First-principles data

crystal  symmetry  case  theory  remark  result
Hf2Zr3C5  C2/m  -  SG4  -  density of states N(E) averaged over approximately EF ± 0.2 eV 0.153 states/eV per atom
IrAl6Si2  P-62m  (10-10)-oriented surface, film thickness 11.5 Å  mBEEF  -  density of states N(E) averaged over approximately EF ± 0.2 eV 0.247 states/eV per atom
La4GeAsS2  P2/m  neutral Ge-on-As antisite, 32-atom cell, from the pure elements  SevenNet-0 (machine-learned potential)  -  defect formation enthalpy ΔHf 1.53 eV
Hf3S4SeTe  Cm  Sb substituting for Se, 1 in 4  HSE06+D3(BJ)  -  calculated occupied-unoccupied gap 0.000 eV
Cu4Cd2TiSnSe4Te4  Amm2  -  r2SCAN  -  V/N 26.7 Å³/atom
LaPd4Sn2  P42/mnm  (0 0 1)-oriented surface, film thickness 10.6 Å  PBEsol  -  density of states N(E) averaged over approximately EF ± 0.2 eV 0.743 states/eV per atom
Sc8MnFeCu6  Fmmm  -  PET-OMat-S (machine-learned potential)  -  V/N 16.9 Å³/atom
NiCuAl2  Fm-3m  -  r2SCAN  -  density of states N(E) averaged over approximately EF ± 0.2 eV 0.215 states/eV per atom; average Fermi velocity 10.88 10⁵ m/s
Zr2TiO6  P42/mnm  (1 0 0)-oriented surface, film thickness 9.5 Å  r2SCAN  -  IP 7.82 eV
LiScPdSn  F-43m  -  r2SCAN  -  harmonic mean of the directional hole effective masses 0.323 mₑ
Pb2CdSe2Te  P-3m1  neutral Te-on-Pb antisite defect (TePb), 24-atom supercell, elemental reference states  HSE06  doubtful: it includes the strain energy of another functional's geometry  defect formation enthalpy ΔHf 1.71 eV
La3NiSi3  Imm2  (0 1 0)-oriented surface, film thickness 10.8 Å  PBEsol  -  density of states N(E) averaged over approximately EF ± 0.2 eV 0.972 states/eV per atom
Ru5Rh3Co4  P3m1  -  r2SCAN  -  density of states N(E) averaged over approximately EF ± 0.4 eV 0.980 states/eV per atom; spin polarisation of the electronic states near the Fermi level -15.83 %; highest spin magnetic moment among all atomic sites 2.054 μ_B
Ti10BC5Si4  P2/m  -  r2SCAN+D3(BJ)-ATM  doubtful: it includes the strain energy of another functional's geometry  mixing energy relative to Ti5C3Si2 and Ti5B3Si2 in the R-3m structure -6.948 meV/atom
Cd8Te3Se4S  P3m1  -  r2SCAN  -  enthalpy of formation -0.67 eV per atom
MgIr2Zn6  R-3m  (11-20) surface, 14.6 Å film  r2SCAN  -  density of states N(E) averaged over approximately EF ± 0.2 eV 0.308 states/eV per atom
V2SnO6  P-31m  -  r2SCAN  -  cell parameter a 4.886 Å; c lattice constant 4.519 Å
Cu3BiSe4  Pmn21  Cd substituting for Cu (site 1 of 2), 1 in 12  PBEsol  -  substitution energy -0.56 eV
MnHgC4N4Se4  P1  -  AK13  -  highest spin magnetic moment among all atomic sites 4.500 μ_B
YScTe3  P21/m  (0 1 0)-oriented surface, film thickness 8.4 Å  HISS+SOC  -  IP 6.27 eV
MgHfZrAg  P4mm  -  HSE06  doubtful: it includes the strain energy of another functional's geometry  enthalpy of formation -0.12 eV per atom
Rh3Co4  Imm2  -  PBEsol  -  magnetic moment per atom 1.01 μ_B/atom
GaSiO3  P-31m  -  MS-B86bl  -  electron effective mass m* 0.39 mₑ
weberite (Na2MgAlF7)  -  neutral missing F atom (VF) (next to 2 Mg), 44-atom supercell, elemental reference states  r2SCAN+rVV10  -  defect formation enthalpy ΔHf 7.09 eV